HfTi3As4 (space group P3m1) | r2SCAN | Vzz(Hf) -7.14 ×10²¹ V/m² | quadrupole asymmetry parameter for hafnium 0.00 | magnitude of the Hf quadrupole coupling constant 582 MHz | highest ν_NQR(Hf) 125 MHz